DFT results

According to HSE06, BeZn2Si3As6 (Pna21) has a calculated minimum vertical gap between the valence and conduction bands of 1.84 eV. According to HSE06, CdSn3O7 (P-1) has a calculated minimum vertical gap between the valence and conduction bands of 2.63 eV and a calculated band gap in the presence of spin-orbit coupling of 2.49 eV. At the HSE06 level, BaBeGeO4 (P21/c) shows a calculated minimum vertical gap between the valence and conduction bands of 5.88 eV. According to HSE06, BaYb4Te5 (R-3m) has a calculated minimum vertical gap between the valence and conduction bands of 1.32 eV. At the HSE06 level, MgMo3S4 (P1) shows a calculated minimum vertical gap between the valence and conduction bands of 2.08 eV and a calculated band gap in the presence of spin-orbit coupling of 1.94 eV. According to HSE06, Li2In5As3Te4 (I-4m2) has a calculated minimum vertical gap between the valence and conduction bands of 1.23 eV and a calculated band gap in the presence of spin-orbit coupling of 1.01 eV. At the r2SCAN+U+rVV10 level, CuMoO4 (Imma) shows a calculated minimum vertical gap between the valence and conduction bands of 2.29 eV. According to HSE06, CaGd2ThS6 (Pmn21) has a calculated minimum vertical gap between the valence and conduction bands of 1.59 eV. At the HSE06+D3 level, Cs5AsS4 (Cmc21) shows a calculated minimum vertical gap between the valence and conduction bands of 2.79 eV, a calculated band gap in the presence of spin-orbit coupling of 2.70 eV, a calculated density of 3.96 g/cc and an energy above the lowest-energy combination of other phases of 75 meV per atom. At the HSE06 level, TbBiCu2O2S2 (P4mm) (remark: 4f levels left out) shows a calculated minimum vertical gap between the valence and conduction bands of 1.80 eV and a calculated band gap in the presence of spin-orbit coupling of 1.53 eV. At the HSE06 level, RbAsSe2 (P21/c) shows a calculated minimum vertical gap between the valence and conduction bands of 2.25 eV and a calculated band gap in the presence of spin-orbit coupling of 2.23 eV. At the HSE06 level, Dy2W3O12 (R-3c) (remark: 4f levels left out) shows a calculated minimum vertical gap between the valence and conduction bands of 6.21 eV and a calculated band gap in the presence of spin-orbit coupling of 6.12 eV. According to HSE06, CdGe2O5 (P-1) has a calculated minimum vertical gap between the valence and conduction bands of 3.77 eV and a calculated band gap in the presence of spin-orbit coupling of 3.61 eV. At the HSE06 level, BiNb3O9 (P21/m) shows a calculated minimum vertical gap between the valence and conduction bands of 3.42 eV, a calculated band gap in the presence of spin-orbit coupling of 3.36 eV, a calculated density of 6.28 g/cc and an energy above the lowest-energy combination of other phases of 24 meV per atom. At the HSE06 level, InAsTe3 (P21/m) shows a calculated minimum vertical gap between the valence and conduction bands of 0.48 eV and a calculated band gap in the presence of spin-orbit coupling of 0.09 eV. According to HSE06, Y4Si2O7S3 (I41/amd) has a calculated minimum vertical gap between the valence and conduction bands of 3.53 eV and a calculated band gap in the presence of spin-orbit coupling of 3.53 eV. Measurements on it find a band gap of 3.6 eV (approximate).